DFT results

Calculations on Ta₂GaC MAX phase (P6₃/mmc, hexagonal) (+2.4% [11̄00] uniaxial strain) with r²SCAN+SOC yield a near-Fermi-level density of states (DOS, window half-width ≈ 0.2 eV) of 0.403 states/eV per atom, a strain energy of 6.420 meV atom⁻¹ and a σ_uniaxial (tensile > 0) of 5.883 GPa.
With MN15-L, we obtain for Ga₂Al₂N₃As (P3m1, trigonal) a near-Fermi-level density of states (DOS, window half-width ≈ 0.2 eV) of 0.131 states/eV per atom.
With DFT-PBEsol, we obtain for SrMg₂InSn (I4mm, tetragonal) (shear strain of +3.6% between the [110] and [001] directions) a near-Fermi-level density of states (DOS, window half-width ≈ 0.2 eV) of 0.268 states/eV per atom, a strain energy of 3.574 meV atom⁻¹ and a shear component of the stress tensor of 1.151 GPa.
Calculations on CaPd2Au4 (I4/mmm) with HSE12 yield a near-Fermi-level density of states (DOS, window half-width ≈ 0.2 eV) of 0.231 states/eV per atom.
With DFT-PBEsol, we obtain for Mo₅Sn (Cmmm, orthorhombic) a near-Fermi-level density of states (DOS, window half-width ≈ 0.2 eV) of 0.887 states/eV per atom, an intraband plasma frequency ωp (isotropic average) of 4.824 eV and a ⟨ρλ⟩ (orientational average) of 8.706 10⁻¹⁶ Ω m².
Calculations on NiSe₂ (P3̄m1, trigonal) with rVV10 yield a near-Fermi-level density of states (DOS, window half-width ≈ 0.2 eV) of 0.505 states/eV per atom and an average band velocity magnitude at EF of 4.728 10⁵ m/s.
Calculations on VB₂ (R3̄m, rhombohedral) (at the lattice parameters of WB₂) with DFT-PBEsol yield a near-Fermi-level density of states (DOS, window half-width ≈ 0.2 eV) of 0.549 states/eV per atom and an average band velocity magnitude at EF of 3.957 10⁵ m/s.
With WC, we obtain for ScNi₄Cd (F4̄3m, cubic) a near-Fermi-level density of states (DOS, window half-width ≈ 0.2 eV) of 0.713 states/eV per atom.